Within r²SCAN, Li3Y3VS8 in R-3m is found to have a hole effective mass in the ab plane of 18 m0 and a m*h,∥c of 24 m0.
Ag₂VO₆As in P1̄ was studied in r²SCAN, where its hole mass 23° off the bc-plane normal equals 3.6 m0, its effective mass of holes at 32° to the b-axis equals 4.4 m0 and its hole band mass in a direction inclined at 42° to [001] equals 14 m0.
Within r²SCAN+U, RhGaCoO₄ in P4₁22 is found to have a hole effective mass in the ab plane of 6.4 m0 and a m*h,∥c of 4.0 m0.
Within r²SCAN, NbTe₃O₉ in Cc is found to have a mh* (2° from c*) of 1.8 m0, a hole effective mass mh* at 2° from [100] of 3.7 m0 and a b-axis hole effective mass of 6.2 m0.
Within r²SCAN, BeSr₂O₃ in Cmce is found to have a hole effective mass along the a axis of 1.1 m0, a b-axis hole effective mass of 3.4 m0 and a m*h,∥c of 6.9 m0.
Within r²SCAN+rVV10, Tl3Np2PuSe6 in C2/m is found to have a b-axis hole effective mass of 0.45 m0 and a hole effective mass along the a axis of 1.4 m0.
Rb2CeAs2O6 in P-3m1 was studied in r²SCAN, where its hole effective mass in the ab plane equals 3.4 m0 and its m*h,∥c equals 1.8 m0.
Within r²SCAN, CaB₈O₁₅H₄ in P2₁ is found to have a b-axis hole effective mass of 2.4 m0 and a m*h,∥c of 4.7 m0.
Ta₃La₂O₈S₂ in Pnnm was studied in r²SCAN, where its m*h,∥c equals 38 m0.
PdMgCsCl₆ in C2 was studied in r²SCAN+rVV10, where its hole effective mass mh* at 4° from [100] equals 6.2 m0, its b-axis hole effective mass equals 18 m0 and its mh* (4° from c*) equals 39 m0.
Within r²SCAN, Pa₂H₄Te₃ in C2/m is found to have a mh* (20° from c*) of 0.76 m0, a b-axis hole effective mass of 1.1 m0 and a hole mass along an axis tilted 15° from [101̄] of 2.7 m0.
HgPb₂O₂IBr in Cm was studied in r²SCAN+rVV10, where its hole mass 15° off the bc-plane normal equals 0.71 m0, its hole band mass in a direction inclined at 15° to [001] equals 1.5 m0 and its b-axis hole effective mass equals 2.8 m0.
NbY₆O₁₂ in R3̄ was studied in r²SCAN, where its hole effective mass in the ab plane equals 8.0 m0 and its m*h,∥c equals 7.2 m0.
CdCeI₆ in P3̄1m was studied in r²SCAN+rVV10, where its hole effective mass in the ab plane equals 1.2 m0 and its m*h,∥c equals 1.7 m0.
Within r²SCAN, BaMgF6 in C2/m is found to have a hole band mass in a direction inclined at 20° to [001] of 1.7 m0, a hole mass along an axis tilted 8° from [101] of 10 m0 and a b-axis hole effective mass of 36 m0.
Lu₂Li₄O₅ in Cmmm was studied in r²SCAN, where its m*h,∥c equals 0.35 m0, its hole effective mass along the a axis equals 3.3 m0 and its b-axis hole effective mass equals 8.4 m0.
C₉H₆DyN₃O₇ in P1̄ was studied in r²SCAN+rVV10, where its hole mass along an axis tilted 22° from [101] equals 4.5 m0, its hole mass along an axis tilted 12° from [110] equals 15 m0 and its hole mass along an axis tilted 16° from [11̄1̄] equals 38 m0.
Within r²SCAN+rVV10, AuKRbP in P2₁/m is found to have a hole mass 13° off the bc-plane normal of 2.0 m0, a b-axis hole effective mass of 2.6 m0 and a hole band mass in a direction inclined at 13° to [001] of 3.7 m0.
Within r²SCAN+rVV10, C₁₀H₅F₄MnO₂ in P1̄ is found to have a hole effective mass mh* at 3° from [100] of 9.9 m0 and an effective hole mass at 11 degrees from the direction perpendicular to the a–c plane of 49 m0.
Within r²SCAN, Sr3P6O6N8 in P-3 is found to have a hole effective mass in the ab plane of 0.98 m0.
Within r²SCAN, Zn₃Cu₆As₄S₁₂ in R3 is found to have a hole effective mass in the ab plane of 0.63 m0 and a m*h,∥c of 1.4 m0.
Within r²SCAN+rVV10, RbCmPo₂ in R3̄m is found to have a hole effective mass in the ab plane of 0.39 m0 and a m*h,∥c of 2.4 m0.
Within r²SCAN+rVV10, ordered RaTe₀.₅S₀.₅ in R3̄m is found to have a hole effective mass in the ab plane of 0.87 m0 and a m*h,∥c of 1.5 m0.
Within r²SCAN+rVV10, AgSbSCl₂ in Cmcm is found to have a b-axis hole effective mass of 0.79 m0, a m*h,∥c of 0.99 m0 and a hole effective mass along the a axis of 3.2 m0.